Computed values

BaLi4GeSi2 (P4/mmm, No. 123) by PBEsol => elastic constant C33 42.37 GPa, elastic constant C44 12.60 GPa, Poisson's ratio (Hill average) 0.278, longitudinal speed of sound in a polycrystal 4.254 km/s, transverse speed of sound in a polycrystal 2.361 km/s, elastic Debye temperature 282.8 K
TiV2N (P4/nmm, No. 129) by r²SCAN => elastic constant C33 374.3 GPa, elastic constant C44 48.72 GPa, Poisson's ratio (Hill average) 0.343, longitudinal speed of sound in a polycrystal 7.538 km/s, transverse speed of sound in a polycrystal 3.684 km/s, elastic Debye temperature 544.0 K
TiPd2O6 (P-31m, No. 162), on the lattice of ZrPd2O6 by r²SCAN => elastic constant C33 195.7 GPa, elastic constant C44 108.1 GPa, Poisson's ratio (Hill average) 0.244, longitudinal speed of sound in a polycrystal 6.925 km/s, transverse speed of sound in a polycrystal 4.027 km/s, elastic Debye temperature 592.3 K
Al6N4PAs (P3m1, No. 156) by r²SCAN => elastic constant C33 253.7 GPa, elastic constant C44 57.36 GPa, Poisson's ratio (Hill average) 0.287, Vickers hardness (empirical estimate) 10.35 GPa, longitudinal speed of sound in a polycrystal 8.319 km/s, transverse speed of sound in a polycrystal 4.545 km/s
LuSc2ZnN (P4/mmm, No. 123) by r²SCAN => elastic constant C33 234.1 GPa, elastic constant C44 84.10 GPa, Poisson's ratio (Hill average) 0.195, longitudinal speed of sound in a polycrystal 5.844 km/s, transverse speed of sound in a polycrystal 3.598 km/s, elastic Debye temperature 452.8 K
SbCl3 (antimony trichloride) (P-31m, No. 162) by r2SCAN+rVV10 => elastic constant C33 17.01 GPa, elastic constant C44 3.64 GPa, Poisson's ratio (Hill average) 0.303
Ru2CoAl3 (P4/mmm, No. 123) by r²SCAN => elastic constant C33 356.6 GPa, elastic constant C44 134.5 GPa, Poisson's ratio (Hill average) 0.257, longitudinal speed of sound in a polycrystal 7.076 km/s, transverse speed of sound in a polycrystal 4.047 km/s, elastic Debye temperature 574.3 K
LaRhGa4Si2 (P4/mmm, No. 123), on the lattice of LaRhAl4Si2 by HSE06 => elastic constant C33 151.5 GPa, elastic constant C44 58.76 GPa, Poisson's ratio (Hill average) 0.348, longitudinal speed of sound in a polycrystal 4.822 km/s, transverse speed of sound in a polycrystal 2.329 km/s, elastic Debye temperature 297.2 K
NaCd2InSe4 (I-42m, No. 121), on the lattice of AgCd2InSe4 by PBEsol => elastic constant C33 59.29 GPa, elastic constant C44 9.75 GPa, Poisson's ratio (Hill average) 0.431, longitudinal speed of sound in a polycrystal 3.479 km/s, transverse speed of sound in a polycrystal 1.208 km/s, elastic Debye temperature 135.0 K
Cs2ScCl5 (P4/mmm) by HSE06 => elastic constant C33 47.84 GPa, elastic constant C44 4.83 GPa, Poisson's ratio (Hill average) 0.260, longitudinal speed of sound in a polycrystal 2.632 km/s, transverse speed of sound in a polycrystal 1.498 km/s, elastic Debye temperature 149.2 K
Pt5Se6Te4 (P-3m1) by rVV10 => elastic constant C33 49.31 GPa, elastic constant C44 28.32 GPa, Poisson's ratio (Hill average) 0.272
LaAl2Si2 (P-3m1, No. 164) by PBEsol => elastic constant C33 133.7 GPa, elastic constant C44 48.87 GPa, Poisson's ratio (Hill average) 0.281, longitudinal speed of sound in a polycrystal 5.834 km/s, transverse speed of sound in a polycrystal 3.220 km/s, elastic Debye temperature 385.2 K